Rb2LaScS4 (space group P-3m1) | PET-MAD-S 1.6 (machine-learned potential) | polycrystalline shear modulus in the Voigt-Reuss-Hill approximation 26.46 GPa | Young's modulus (Voigt–Reuss–Hill average) 66.07 GPa | c11 81.12 GPa | c12 27.68 GPa | c13 23.86 GPa | c33 81.20 GPa
cubic MgScCu₂ (space group Fm3̄m) | PET-OMAD-S (machine-learned potential) | polycrystalline shear modulus in the Voigt-Reuss-Hill approximation 39.35 GPa | Young's modulus (Voigt–Reuss–Hill average) 101.9 GPa | c11 112.0 GPa | c12 67.91 GPa | c44 57.99 GPa | Poisson's ratio from the Hill-averaged bulk and shear moduli 0.294
monoclinic K₂AlInO₄ (space group P2/m) | MACE-MPA-0+D3(BJ) (machine-learned potential) | polycrystalline shear modulus in the Voigt-Reuss-Hill approximation 59.33 GPa | Young's modulus (Voigt–Reuss–Hill average) 150.6 GPa | Poisson's ratio from the Hill-averaged bulk and shear moduli 0.270 | longitudinal sound speed in the polycrystalline material 6.451 km s⁻¹ | transverse elastic wave velocity in the polycrystal 3.624 km s⁻¹ | ΘD (elastic) 509.9 K
trigonal ScNi₂P₂ (space group P3̄m1) | PBEsol | polycrystalline shear modulus in the Voigt-Reuss-Hill approximation 58.82 GPa | Young's modulus (Voigt–Reuss–Hill average) 155.3 GPa | c11 221.3 GPa | c12 98.69 GPa | c13 112.2 GPa | c33 205.4 GPa
cubic Ni₃PtAl₈ (space group Pm3̄m) | SevenNet-0 (machine-learned potential) | polycrystalline shear modulus in the Voigt-Reuss-Hill approximation 31.39 GPa | Young's modulus (Voigt–Reuss–Hill average) 86.35 GPa | maximum zone-centre phonon frequency ω_max of the modelled cell 342.9 cm^-1 | alloy formation enthalpy from the Fm3̄m parent compounds PtAl₂ and NiAl₂ 19.79 meV/atom | Poisson's ratio from the Hill-averaged bulk and shear moduli 0.375 | longitudinal sound speed in the polycrystalline material 5.492 km s⁻¹
trigonal InGa₄AlP₆ (space group P3m1) | PET-OMat-S (machine-learned potential) | polycrystalline shear modulus in the Voigt-Reuss-Hill approximation 44.35 GPa | Young's modulus (Voigt–Reuss–Hill average) 110.7 GPa | c11 137.8 GPa | c12 43.32 GPa | c13 35.42 GPa | c33 154.2 GPa
cubic V₆PdSb (space group Pm3̄) | MACE-MPA-0 (machine-learned potential) | polycrystalline shear modulus in the Voigt-Reuss-Hill approximation 54.30 GPa | Young's modulus (Voigt–Reuss–Hill average) 144.1 GPa | c11 232.8 GPa | c12 92.31 GPa | c44 45.68 GPa | Poisson's ratio from the Hill-averaged bulk and shear moduli 0.327
monoclinic Lu₄PAsBi₂ (space group P2/m) | PET-OMat-S (machine-learned potential) | polycrystalline shear modulus in the Voigt-Reuss-Hill approximation 38.29 GPa | Young's modulus (Voigt–Reuss–Hill average) 97.22 GPa | Poisson's ratio from the Hill-averaged bulk and shear moduli 0.270 | longitudinal sound speed in the polycrystalline material 3.515 km s⁻¹ | transverse elastic wave velocity in the polycrystal 1.975 km s⁻¹ | ΘD (elastic) 221.2 K
hexagonal Mg₄Nb₂O₉ (space group P6₃/m) | SevenNet-l3i5+D3(BJ) (machine-learned potential) | polycrystalline shear modulus in the Voigt-Reuss-Hill approximation 62.33 GPa | Young's modulus (Voigt–Reuss–Hill average) 160.7 GPa | c11 263.4 GPa | c12 122.3 GPa | c13 63.53 GPa | c33 168.2 GPa
hexagonal La₃CoAl₃Si₂ (space group P6̄2m) | PET-OMat-S (machine-learned potential) | polycrystalline shear modulus in the Voigt-Reuss-Hill approximation 46.90 GPa | Young's modulus (Voigt–Reuss–Hill average) 116.5 GPa | c11 110.5 GPa | c12 38.68 GPa | c13 62.20 GPa | c33 150.4 GPa
tetragonal TaCu₂Zn₃ (space group P4/mmm) | PET-OMat-S (machine-learned potential) | polycrystalline shear modulus in the Voigt-Reuss-Hill approximation 51.09 GPa | Young's modulus (Voigt–Reuss–Hill average) 134.8 GPa | c11 179.1 GPa | c12 96.76 GPa | c13 111.2 GPa | c33 134.1 GPa
tetragonal Ni₈Sn (space group I4/mmm) | PET-OMat-S (machine-learned potential) | polycrystalline shear modulus in the Voigt-Reuss-Hill approximation 68.65 GPa | Young's modulus (Voigt–Reuss–Hill average) 182.9 GPa | c11 298.5 GPa | c12 96.75 GPa | c13 151.2 GPa | c33 242.2 GPa